Calculated properties

* GaN(101̄0) with one NH₂ on each top Ga and one H on each top N, recoil ejection of NH2 from the surface, NH₂ recoiling as a unit along the outward normal, bound to the surface by 1 N–Ga bond, its N initially 0.73 Å below the uppermost atom, 0.99 nm² supercell at 0 K: r²SCAN (remark: not checked against measurements) frozen-atom removal energy (to take neutral NH2 far away with every atom frozen) 3.87 eV
* a-InGaZnO (In:Ga:Zn = 1:1:2), O atom (neighbours Ga at 1.93 Å (which has 4 O), Zn at 1.99 Å (3 O), Zn at 2.01 Å (4 O), Zn at 2.03 Å (4 O); 2.59 Å from the defect) at an O vacancy holding one H (charge -1; as H on metal; the missing O was bonded to 2 In and 2 Zn; nearest metals Zn at 1.9 Å, In at 2.1 Å, Zn at 2.7 Å, In at 3.0 Å and Ga at 3.2 Å): LAK ΔSCF on r2SCAN geometries (remark: not checked against measurements; a learned potential made the glass; metals trap two of the electrons, and in HSE06 such forms are almost never as stable as charge +1; without the cell's charged background, about 0.2 eV higher per unit of positive charge) core-level O 1s binding-energy shift (relative to its element's mean in the defect-free film) 0.90 eV
* O₃/α-cristobalite SiO₂(101) with 4.9 Si–H nm⁻², molecularly adsorbed at 0.61 per nm²: r2SCAN+rVV10 (remark: at best metastable, as a reacted form is lower in r2SCAN+rVV10) deformation energy of the surface 0.00 eV, deformation energy of the adsorbate 0.00 eV, interaction energy of the deformed adsorbate and surface -0.25 eV, nonlocal dispersion term of the adsorption energy -0.13 eV, zero-point energy change on adsorption 0.02 eV, highest harmonic wavenumber of the adsorbate 1235 cm-1
* a-InZnO (In:Zn = 1:2), O atom (neighbours Zn at 1.96 Å (which has 4 O), In at 2.15 Å (5 O), In at 2.15 Å (4 O), Zn at 2.21 Å (5 O); 2.2 Å from the defect) at an O vacancy (charge +2; the missing O was bonded to 1 In and 3 Zn; nearest metals Zn at 2.0 Å, Zn at 2.1 Å, Zn at 2.5 Å, In at 2.8 Å and In at 2.9 Å): r2SCAN with a full core hole (remark: such values missed their lab check; a learned potential made the glass; includes a lasting rearrangement of the glass) shift of the onset of the O K-edge absorption (relative to the same atom without the defect) 0.33 eV, shift of the centroid of the O K-edge absorption (relative to the same atom without the defect) -0.16 eV
* rutile (titanium(IV) oxide), ruthenium-for-titanium substitution, spin-1/2 center with charge +3, near-Cs symmetry: PBEsol on HSE06 geometries net spin on all the O atoms 0.34 electrons, net spin on all the Ru atoms 0.60 electrons, net spin on all the Ti atoms 0.07 electrons
* gas-phase electron-impact dissociative ionization e + C₂F₅CH=CH₂ → F⁺ + CF₃CFCHCH₂ + 2e, parent molecule: 3,3,4,4,4-pentafluoro-1-butene: CCSD(T)//ωB97X-D3(BJ) thermochemical threshold energy at 0 K 21.79 eV
* pristine Ta(110), C atom (bonded to H, N and C, and to Ta of the surface; C-N 1.45 Å, C-C 1.50 Å, C-surface Ta 2.35 Å) of intact adsorbed pyridine, coverage 0.81 × 10¹⁴ cm⁻²: r2SCAN ΔSCF on r2SCAN+rVV10 geometries (remark: not checked against measurements) core-level C 1s binding-energy shift (relative to C bonded to H, N and C in gaseous pyridine, after adding the adsorbate-free surface's work function) -1.82 eV, initial-state part of the C 1s shift (relative to C bonded to H, N and C in gaseous pyridine, after adding the adsorbate-free surface's work function) 1.22 eV, final-state (screening) part of the C 1s shift (relative to C bonded to H, N and C in gaseous pyridine, after adding the adsorbate-free surface's work function) -3.04 eV
* *CHC(O)CHCC → *CCCHC(C)O + *H over Rh(100): rev-vdW-DF2 (remark: this method missed its lab check) activation barrier from the adsorbed reactant 0.65 eV
* the reaction SiH2I2* → SiH2I* + I* on Si-terminated tetragonal MoSi2(112) precovered with 14.5 F per nm², 1.24 nm² cell: rev-vdW-DF2 (remark: this method missed its lab check on clean surfaces' barriers; the layer has a lower arrangement that the search missed; the surface itself rearranges; the layer rearranges into a higher form than its reference, and a lower one may exist; may include a further rebuilding of the surface; only an estimate, as no saddle converged) energy of the transition state relative to the gas-phase reactant 4.25 eV, energy of the transition state less that on the clean surface, both relative to the gas 4.70 eV
* SrF2 (Fm-3m), fluorite-type structure, in shear on (111) along [11-2], other stresses relaxed: HSE06 on r2SCAN geometries (remark: the same calculation in r2SCAN missed its lab check; in r2SCAN an instability sets in before the peak) ideal shear strength (estimated at r2SCAN's peak strain) 9.82 GPa
* MoS₂ multilayer of 6 layers in the AbA BcB CaC BcB AbA BcB stacking order, registry given bottom first, anions in caps: r2SCAN+rVV10 (remark: not checked against measurements) share of the valence band maximum on layer 6 from the bottom 1 %, conduction band minimum relative to the vacuum above (at K) -4.442 eV, share of the conduction band minimum on layer 1 from the bottom 0.00 %, share of the conduction band minimum on layer 2 from the bottom 0.00 %, share of the conduction band minimum on layer 3 from the bottom 0.00 %, share of the conduction band minimum on layer 4 from the bottom 0.00 %
* polar Pca2₁ phase of ZrO₂ with 3.12 cat.% Ga and 3.12 cat.% V, 0 GPa, Zr₃₀GaVO₆₄ quasirandom supercell, single configuration, single domain, 1-axis on the long axis, 3-axis on the polarization vector as defined from cubic fluorite: r2SCAN+rVV10 (remark: not checked against measurements) piezoelectric constant d33 -2.5 pm/V, piezoelectric constant d31 -5.9 pm/V, piezoelectric constant d32 -3.2 pm/V, piezoelectric constant d15 -6.3 pm/V, piezoelectric constant d24 10.8 pm/V, piezoelectric constant d33,f of a clamped film (along c) -5.05 pm/V
* reaction in which water breaks the Si-H bond of aqueous SiH₂(OH)-H, in neat water with 3 additional explicit waters, associative route: r2SCAN-D4/SMD//B3LYP-D4 (remark: this method missed its lab check) Gibbs energy of the reactant complex relative to the separated reactants (25 °C) 7.6 kJ/mol, Gibbs energy of the intermediate relative to the separated reactants (adduct, 25 °C) 79.5 kJ/mol, Gibbs energy of the second transition state relative to the separated reactants (Si-H breaks and H transfer, 25 °C) 81.3 kJ/mol, Gibbs energy of the product complex relative to the separated reactants (25 °C) -77.8 kJ/mol
* clean, 2×1-reconstructed (001) face of silicon, band of the Ge-N stretch of NH2 bonded to Ge (mixed with the wag of NH2 bonded to Ge; one mode per cell) at the reacting site after the step NH3(g) → NH2* + H* (at neighbouring atoms of two dimers in one row (bare Ge and bare Ge)), in-plane cell area of 2.4 nm²: GGA-PBEsol (remark: the product may have lower forms) harmonic wavenumber 548 cm-1
* a-GaZnO (Ga:Zn = 1:1), O atom (neighbours Ga at 1.88 Å (which has 4 O), Ga at 1.91 Å (4 O), Zn at 1.91 Å (3 O); 2.35 Å from the defect) at an O vacancy (charge +2; the missing O was bonded to 1 Ga and 3 Zn; nearest metals Ga at 2.1 Å, Zn at 2.2 Å, Zn at 2.3 Å, Zn at 2.4 Å and Zn at 3.7 Å): r²SCAN (remark: not checked against measurements; a learned potential made the glass; without the cell's charged background, about 0.2 eV higher per unit of positive charge; with the core hole its sign may differ) initial-state O 1s binding-energy shift (relative to its element's mean in the defect-free film) 0.83 eV, initial-state O 1s binding-energy shift (relative to the same atom without the defect) 1.35 eV
* β-gallium sesquioxide, indium-for-gallium substitution neighboring the oxygen self-interstitial, charge -2, on the O site with 3 Ga at 1.84 to 1.94 Å and the Ga site with 6 O at 1.94 to 2.07 Å, atom: In with 7 O at 2.12 to 2.28 Å, part of the defect: r²SCAN Bader charge of In (ground state) 1.98 e